Calculated properties

Within r²SCAN, Al2 Ge2 Sr3 in Immm is found to have a cell volume per atom of 28.3 Å³/atom.
Within HSE06+D3, As1 Br1 Ca2 in R$\bar{3}$m is found to have an E$_{f}$ of -1.76 eV atom⁻¹.
Within r2SCAN+rVV10, H1 Pt10 Sr2 in Cmmm is found to have a cell volume per atom of 17.3 Å³/atom.
Within HSE06, Ba2SrZr2O7 in I4/mmm is found to have a calculated band gap of 4.77 eV.
Ca1 Na1 P1 in Amm2 was studied in HSE06, where its calculated minimum direct energy gap equals 1.97 eV.
Within r²SCAN, melilite-type Ca$_{2}$BeSi$_{2}$O$_{7}$ is found to have an electron band mass of 0.53 mₑ.
Cd1 F3 Na1 in R3c was studied in r²SCAN (remark: without LO-TO splitting), where its maximum zone-center phonon frequency (no LO-TO splitting) equals 448 cm^-1.
bromargyrite (silver bromide) was studied in vdW-DF-cx, where its E$_{f}$ equals -0.28 eV atom⁻¹. As measured, it has a formation enthalpy of -99 kJ/mol, or -0.513 eV/atom (298 K).
Within PBEsol, Reuss's bound at 300 K, NaZnSb (sodium zinc antimonide) in P4/nmm is found to have a PBEsol Reuss bulk modulus K$_{R}$ at 300 K of 30 GPa.
Ga1 O3 Rh1 in R3c was studied in r²SCAN, where its ε$_{∞}$ (r2SCAN) equals 7.60.
Within r2SCAN+rVV10, LiOCN (lithium cyanate) in R3m is found to have a cell volume per atom of 10.5 Å³/atom.
K1 N2 Nb1 in P4$_{1}$2$_{1}$2 was studied in r²SCAN, where its net magnetic moment μ equals 0.00 μB/atom.
Ba1 Na1 Sb1 in P$\bar{6}$2m was studied in r2SCAN+rVV10 with independent particles and G0W0's gap, where its independent-particle electronic dielectric constant equals 7.65, its polarization anisotropy of the absorption onset equals 0.35 eV, its theoretical maximum solar cell efficiency for a film 500 nm thick equals 26.0 % and its linear absorption coefficient at a wavelength of 1064 nm equals 0.00 per μm.
BaTaO3 in Pm-3m (wavelength: 633, thickness: 200) was studied in PBEsol, where its smallest principal plasma frequency ħω_p equals 4.95 eV, its energy width ΔE of the transparent range above the lowest plasmon resonance equals 0.00 eV, its power reflection coefficient at 633 nm equals 17 %, its plasmonic quality factor −ε$_{1}$/ε$_{2}$ at 633 nm equals 0.00, its perceptual lightness L* equals 56 and its a* equals -19.
La1 O6 Sb1 Sr2 in P2$_{1}$/c was studied in r²SCAN, where its calculated minimum direct energy gap equals 4.65 eV.
Mg2CdZn3 in R-3m was studied in r²SCAN, where its cell volume per atom equals 17.6 Å³/atom.
Within r2SCAN+rVV10, As3 Pd2 Rb1 Zr2 in P$\bar{4}$m2 is found to have a cell volume per atom of 23.7 Å³/atom.
Within r²SCAN, Ga1 Ir3 Si1 Y1 in C2/m is found to have a net magnetic moment μ of 0.00 μB/atom.
Within r2SCAN+rVV10, Hg1 Li1 S3 Sb1 in Cc is found to have an E$_{f}$ of -0.57 eV atom⁻¹.
Al1 Li8 N1 in P3m1 was studied in r²SCAN, where its E$_{f}$ equals -0.28 eV atom⁻¹.
Sr3Ga2TiO8 in Pca21 was studied in r²SCAN, where its E$_{f}$ equals -2.89 eV atom⁻¹.
P4S in Amm2 was studied in r²SCAN, where its ε$_{∞}$ (r2SCAN) equals 7.70.
LiBeSi in P63/mmc was studied in r²SCAN, where its cell volume per atom equals 12.6 Å³/atom.
AgLuS2 in I41md was studied in HSE06, where its calculated minimum direct energy gap equals 3.29 eV.